{"formula": "CaZnPb", "sg": "P6_3mc", "xc": "HSE06 + spin-orbit coupling", "S_undoped(300 K) with DOS scattering [μV/K]": 2, "S_undoped(600 K) with DOS scattering [μV/K]": 5, "S_undoped(900 K) with DOS scattering [μV/K]": 9}
{"formula": "HfGeTe4", "sg": "Cmc2_1", "xc": "HSE06 + spin-orbit coupling", "S_undoped(300 K) with DOS scattering [μV/K]": 519, "S_undoped(600 K) with DOS scattering [μV/K]": 311, "S_undoped(900 K) with DOS scattering [μV/K]": 216}
{"formula": "BiGaS3", "sg": "Ama2", "xc": "r²SCAN + spin-orbit coupling", "S_undoped(900 K) with DOS scattering [μV/K]": -798}
{"formula": "Ag2Ti4O9", "sg": "C2/m", "xc": "r²SCAN + spin-orbit coupling", "S_undoped(900 K) with DOS scattering [μV/K]": -283}